YRh₃H₆ (R32) | r2SCAN | absorption cross section per unit volume of a small sphere in water from 400 to 700 nm: 24 μm²/μm³ | absorption cross section per unit volume of a small sphere in water from 700 to 1350 nm: 8.2 μm²/μm³
MnCoRhGe (F4̄3m) | r2SCAN | absorption cross section per unit volume of a small sphere in water from 400 to 700 nm: 10 μm²/μm³ | absorption cross section per unit volume of a small sphere in water from 700 to 1350 nm: 8.7 μm²/μm³
Zr₆Sn₂Si (P6̄2m) | r2SCAN | absorption cross section per unit volume of a small sphere in water from 400 to 700 nm: 15 μm²/μm³ | absorption cross section per unit volume of a small sphere in water from 700 to 1350 nm: 4.1 μm²/μm³
Hf₂Cu₂Be₁₅ (R3̄m) | r2SCAN | absorption cross section per unit volume of a small sphere in water from 400 to 700 nm: 18 μm²/μm³ | absorption cross section per unit volume of a small sphere in water from 700 to 1350 nm: 5.5 μm²/μm³
Ba2Ir2Sn2N (C2/m) | r2SCAN | absorption cross section per unit volume of a small sphere in water from 400 to 700 nm: 19 μm²/μm³ | absorption cross section per unit volume of a small sphere in water from 700 to 1350 nm: 8.5 μm²/μm³
TlCu₆O₈Br (Fm3̄m) | r2SCAN | absorption cross section per unit volume of a small sphere in water from 400 to 700 nm: 21 μm²/μm³ | absorption cross section per unit volume of a small sphere in water from 700 to 1350 nm: 6.3 μm²/μm³
Au₄ZnAl₂ (Pbam) | r2SCAN | absorption cross section per unit volume of a small sphere in water from 400 to 700 nm: 15 μm²/μm³ | absorption cross section per unit volume of a small sphere in water from 700 to 1350 nm: 4.4 μm²/μm³
AlHf₃N₂ (P6₃/mmc) | r2SCAN | absorption cross section per unit volume of a small sphere in water from 400 to 700 nm: 16 μm²/μm³ | absorption cross section per unit volume of a small sphere in water from 700 to 1350 nm: 3.9 μm²/μm³
CaYGa₄ (P6/mmm) | r2SCAN | absorption cross section per unit volume of a small sphere in water from 400 to 700 nm: 15 μm²/μm³ | absorption cross section per unit volume of a small sphere in water from 700 to 1350 nm: 6.1 μm²/μm³
SrAg3In2 (P63/mmc) | r2SCAN | absorption cross section per unit volume of a small sphere in water from 400 to 700 nm: 19 μm²/μm³ | absorption cross section per unit volume of a small sphere in water from 700 to 1350 nm: 4.3 μm²/μm³
TmNiGa2 (Cmcm) | r2SCAN | absorption cross section per unit volume of a small sphere in water from 400 to 700 nm: 16 μm²/μm³ | absorption cross section per unit volume of a small sphere in water from 700 to 1350 nm: 5.2 μm²/μm³
YAgAl₄Ge₂ (R3̄m) | r2SCAN | absorption cross section per unit volume of a small sphere in water from 400 to 700 nm: 10 μm²/μm³ | absorption cross section per unit volume of a small sphere in water from 700 to 1350 nm: 5.4 μm²/μm³
Bi (Cmcm) | r2SCAN+rVV10 | absorption cross section per unit volume of a small sphere in water from 400 to 700 nm: 8.3 μm²/μm³ | absorption cross section per unit volume of a small sphere in water from 700 to 1350 nm: 1.9 μm²/μm³
NiPdSe₄ (P2/m) | r2SCAN+rVV10 | absorption cross section per unit volume of a small sphere in water from 400 to 700 nm: 16 μm²/μm³ | absorption cross section per unit volume of a small sphere in water from 700 to 1350 nm: 4.2 μm²/μm³
YScAl (Cmcm) | r2SCAN | absorption cross section per unit volume of a small sphere in water from 400 to 700 nm: 16 μm²/μm³ | absorption cross section per unit volume of a small sphere in water from 700 to 1350 nm: 5.1 μm²/μm³
Mg₆AgAl₂ (P6̄2m) | r2SCAN | absorption cross section per unit volume of a small sphere in water from 400 to 700 nm: 6.5 μm²/μm³ | absorption cross section per unit volume of a small sphere in water from 700 to 1350 nm: 1.7 μm²/μm³